DFT results

With TASK, we obtain for Sb on Si's site near the interface of SiO2 on the polar faces of 4H-SiC (1.3 Å into the 4H-SiC from interface 2, the C face, (000-1), of 4H-SiC against SiO2, at a site bonded to 4 C) (remark: one site in one model; includes a wider rearrangement of the stack; not converged with the cell's size; the same calculation in HSE06 missed its lab check) a spacing of the (q/q−1) and (q+1/q) charge transition levels, U_eff = ε(q/q−1) − ε(q+1/q), at q = 0 of -2.63 eV. Calculations on near-interface O vacancy in SiO2/Si(111) (2.5 Å from interface 2 in a-SiO2, coordinated by 2 Si) with HISS (remark: one site in one model; the carrier is trapped on other atoms nearby; its rebonding leaves an atom further out short of a bond; the defect moves or rebonds away from this site; the same calculation in HSE06 missed its lab check) yield a spacing of the (q/q−1) and (q+1/q) charge transition levels, U_eff = ε(q/q−1) − ε(q+1/q), at q = +1 of -2.73 eV. With r²SCAN, we obtain for interstitial O in amorphous In-Ga oxide (In:Ga = 2:1) (at a site where it rests at charge 0 as a peroxide ion, with O bonded to Ga at 1.92 Å, In at 2.18 Å, and O bonded to In at 2.15 Å, In at 2.26 Å) (remark: a learned potential made the glass; not checked against measurements, and a related check on crystals missed; a single hole may be bound too weakly; one site in one model) an effective U parameter (correlation energy) of -0.56 eV. With HISS, we obtain for a missing In atom near the interface of Al2O3 on In0.5Ga0.5As(001) terminated by cations (9.3 Å into the In0.5Ga0.5As from interface 2, the lower cation-terminated (001) face of In0.5Ga0.5As against Al2O3, at a site bonded to 4 As) (remark: one site in one model; the same calculation in HSE06 missed its lab check) a spacing of the (q/q−1) and (q+1/q) charge transition levels, U_eff = ε(q/q−1) − ε(q+1/q), at q = -2 of 0.31 eV. With DD-PBE0, we obtain for interstitial O in amorphous In-Zn oxide (In:Zn = 5:1) (at a site where it rests at charge 0 as a peroxide ion, with O bonded to In at 2.19 Å, In at 2.20 Å, In at 2.64 Å, and O bonded to In at 2.13 Å, In at 2.29 Å) (remark: a learned potential made the glass; not checked against measurements, and a related check on crystals missed; a single hole may be bound too weakly; one site in one model; includes a lasting rearrangement of the glass; a lower form of another sort isn't counted) an effective U parameter (correlation energy) of -0.85 eV. With TASK, we obtain for interstitial O near the interface of amorphous HfO2 on monolayer WSe2 (0.2 Å into the monolayer WSe2 from interface 1, bonded to 1 Hf + 1 Se at charge 0, bonded to 3 Hf at charge -2) (remark: one site in one model; the defect moves or rebonds away from this site; not converged with the cell's size; its depth differs with its charge; the same calculation in HSE06 missed its lab check) a spacing of the (q/q−1) and (q+1/q) charge transition levels, U_eff = ε(q/q−1) − ε(q+1/q), at q = -1 of -3.20 eV. With TASK, we obtain for Ga vacancy (V_Ga) near the heterojunction of pseudomorphic Al0.25Ga0.75N with GaN(0001) (3.6 Å inside GaN from its Ga-polar (0001) interface with Al0.25Ga0.75N (interface 1), bonded to 4 N) (remark: one site in one model; the defect moves or rebonds away from this site; a broken-symmetry spin state; the same calculation in HSE06 missed its lab check) a spacing of the (q/q−1) and (q+1/q) charge transition levels, U_eff = ε(q/q−1) − ε(q+1/q), at q = +2 of -1.00 eV and a spacing of the (q/q−1) and (q+1/q) charge transition levels, U_eff = ε(q/q−1) − ε(q+1/q), at q = +1 of 0.41 eV. With TASK, we obtain for near-interface O vacancy in HfSiO4/Si(001) (in amorphous HfSiO4, 7.1 Å from interface 1 (HfSiO4 on the top Si(001) surface), site bonded to 2 Hf and 1 Si) (remark: one site in one model; a nearby site is lower; a lower state of another sort isn't counted; not converged with the cell's size; a lower structure may be missing; the same calculation in HSE06 missed its lab check) a spacing of the (q/q−1) and (q+1/q) charge transition levels, U_eff = ε(q/q−1) − ε(q+1/q), at q = +1 of -1.74 eV. Calculations on Hf-site Si near the a-HfO2/a-SiO2 interface (0.3 Å from interface 2 in a-HfO2, coordinated by 7 O) with HSE (remark: one site in one model; not converged with the cell's size; this method missed its lab check) yield a spacing of the (q/q−1) and (q+1/q) charge transition levels, U_eff = ε(q/q−1) − ε(q+1/q), at q = 0 of 4.76 eV and a spacing of the (q/q−1) and (q+1/q) charge transition levels, U_eff = ε(q/q−1) − ε(q+1/q), at q = -1 of -0.72 eV. With TASK, we obtain for interstitial O near the interface of amorphous HfO2 on amorphous InGa3Zn2O8 (5.9 Å into the amorphous InGa3Zn2O8 from interface 1, bonded to 1 Ga + 1 O + 1 Zn at charge 0, bonded to 3 Ga at charge -2) (remark: one site in one model; includes a wider rearrangement of the stack; the defect moves or rebonds away from this site; not converged with the cell's size; its depth differs with its charge; the same calculation in HSE06 missed its lab check) a spacing of the (q/q−1) and (q+1/q) charge transition levels, U_eff = ε(q/q−1) − ε(q+1/q), at q = -1 of -0.52 eV. Calculations on N on O's site near the interface of amorphous Al2O3 on amorphous In3GaZn2O8 (2.4 Å into the amorphous In3GaZn2O8 from interface 1, at a site bonded to 2 Ga + 1 Zn) with HISS (remark: one site in one model; includes a wider rearrangement of the stack; not converged with the cell's size; its depth differs with its charge; the same calculation in HSE06 missed its lab check) yield a spacing of the (q/q−1) and (q+1/q) charge transition levels, U_eff = ε(q/q−1) − ε(q+1/q), at q = +4 of 0.15 eV. With TASK, we obtain for an interstitial H atom near the interface of a HfO2 layer on Ge(001) (interface 2, HfO2 against the lower (001) face of Ge, 5.3 Å into the Ge, bonded to 2 Ge when charged +1, to 1 Ge when charged -1) (remark: one site in one model; its depth differs with its charge; the same calculation in HSE06 missed its lab check) a spacing of the (q/q−1) and (q+1/q) charge transition levels, U_eff = ε(q/q−1) − ε(q+1/q), at q = 0 of -0.46 eV. Calculations on an N vacancy near the interface of Si3N4 on Si(111) (5.4 Å into the amorphous Si3N4 from interface 1, at a site bonded to 3 Si) with r²SCAN (remark: one site in one model; the defect moves or rebonds away from this site; the same calculation in HSE06 missed its lab check) yield a spacing of the (q/q−1) and (q+1/q) charge transition levels, U_eff = ε(q/q−1) − ε(q+1/q), at q = 0 of -1.42 eV. With DD-PBE0, we obtain for an interstitially incorporated O2 molecule in amorphous gallium-zinc oxide (Ga:Zn molar ratio of 1:2) (void-adjacent site, where it sits as a triplet O2 molecule at charge 0, O–Zn bonds of 2.46 and 2.36 Å) (remark: a learned potential made the glass; not checked against measurements, and a related check on crystals missed; one site in one model) an effective U parameter (correlation energy) of 0.55 eV. With r²SCAN+rVV10, we obtain for an interstitial H defect in the near-interface region of an amorphous Al2O3/monolayer WSe2 stack (0.4 Å on the monolayer WSe2 side of interface 2, bonded to 1 oxygen at charge +1 but to 2 aluminum at charge -1) (remark: one site in one model; its depth differs with its charge; the same calculation in HSE06 missed its lab check) a spacing of the (q/q−1) and (q+1/q) charge transition levels, U_eff = ε(q/q−1) − ε(q+1/q), at q = 0 of -2.38 eV. Calculations on N on O's site near the interface of amorphous Al2O3 on amorphous InGa3Zn2O8 (1.8 Å into the amorphous Al2O3 from interface 1, at a site bonded to 2 Al + 1 Ga) with HISS (remark: one site in one model; includes a wider rearrangement of the stack; the same calculation in HSE06 missed its lab check) yield a spacing of the (q/q−1) and (q+1/q) charge transition levels, U_eff = ε(q/q−1) − ε(q+1/q), at q = +1 of -0.17 eV. With r²SCAN, we obtain for interstitial H near the interface of Al2O3 on Si(001) (0.8 Å into the Si from interface 1, the upper (001) face of Si against Al2O3, bonded to 1 O at charge +1, bonded to 1 Si at charge -1) (remark: one site in one model; its rebonding leaves an atom further out short of a bond; its depth differs with its charge; the same calculation in HSE06 missed its lab check) a spacing of the (q/q−1) and (q+1/q) charge transition levels, U_eff = ε(q/q−1) − ε(q+1/q), at q = 0 of -0.80 eV. With TASK, we obtain for an O vacancy near the interface of amorphous La2O3 on amorphous HfO2 (0.4 Å into the amorphous HfO2 from interface 2, at a site bonded to 3 Hf + 1 La) (remark: one site in one model; not converged with the cell's size; the same calculation in HSE06 missed its lab check) a spacing of the (q/q−1) and (q+1/q) charge transition levels, U_eff = ε(q/q−1) − ε(q+1/q), at q = 0 of 0.77 eV and a spacing of the (q/q−1) and (q+1/q) charge transition levels, U_eff = ε(q/q−1) − ε(q+1/q), at q = -1 of 0.21 eV. With HSE, we obtain for near-interfacial O_i defect in an a-La2O3/a-SiO2 stack (z = 3.2 Å into a-La2O3 (z = 0 at interface 1), bonding neighbors: q = +2, 4 La + 1 O, and q = -2, 4 La) (remark: one site in one model; includes a wider rearrangement of the stack; the defect moves or rebonds away from this site; not converged with the cell's size; its depth differs with its charge; this method missed its lab check) a spacing of the (q/q−1) and (q+1/q) charge transition levels, U_eff = ε(q/q−1) − ε(q+1/q), at q = 0 of 0.92 eV and a spacing of the (q/q−1) and (q+1/q) charge transition levels, U_eff = ε(q/q−1) − ε(q+1/q), at q = -1 of -1.11 eV. With HSE, we obtain for an As-site vacancy near the interface of Al2O3 atop As-terminated GaAs(001) (6.5 Å into the GaAs from interface 1, the upper As-terminated (001) face of GaAs against Al2O3, at a site bonded to 4 Ga) (remark: one site in one model; the defect moves or rebonds away from this site; not converged with the cell's size; this method missed its lab check) a spacing of the (q/q−1) and (q+1/q) charge transition levels, U_eff = ε(q/q−1) − ε(q+1/q), at q = -1 of 0.44 eV and a spacing of the (q/q−1) and (q+1/q) charge transition levels, U_eff = ε(q/q−1) − ε(q+1/q), at q = -2 of -0.53 eV. With HSE, we obtain for interstitial H close to the interface of HfO2 on the In-terminated (001) surface of InAs (4.7 Å into the amorphous HfO2 from interface 2, the lower cation-terminated (001) face of InAs against HfO2, bonded to 1 O at charge +1, bonded to 2 Hf at charge -1) (remark: one site in one model; this method missed its lab check) a spacing of the (q/q−1) and (q+1/q) charge transition levels, U_eff = ε(q/q−1) − ε(q+1/q), at q = 0 of -3.33 eV. With DD-PBE0, we obtain for self-trapped holes (a peroxide at charge +2) in amorphous InGaZnO4 (cooled at 270 K/ps) (within a few Å of an O site at the valence band maximum, originally coordinated to three Zn (1.94, 1.99, 2.00 Å) and one In (2.22 Å)) (remark: a learned potential made the glass; not checked against measurements, and a related check on crystals missed; a single hole may be bound too weakly; one site in one model; includes a lasting rearrangement of the glass) an effective U parameter (correlation energy) of -0.57 eV. Calculations on V_O near the HfO2/GaAs(110) interface (5.4 Å into amorphous HfO2 from interface 1, the upper GaAs(110) face against HfO2, site bonded to 3 Hf) with TASK (remark: one site in one model; not converged with the cell's size; a lower structure may be missing; the same calculation in HSE06 missed its lab check) yield a spacing of the (q/q−1) and (q+1/q) charge transition levels, U_eff = ε(q/q−1) − ε(q+1/q), at q = +1 of 0.12 eV. With r²SCAN+rVV10, we obtain for the S_O substitutional defect near the interface of amorphous HfO2 on 1L MoS2 (6.0 Å from interface 1 in a-HfO2, coordinated by 3 Hf) (remark: one site in one model; the same calculation in HSE06 missed its lab check) a spacing of the (q/q−1) and (q+1/q) charge transition levels, U_eff = ε(q/q−1) − ε(q+1/q), at q = +1 of -0.94 eV.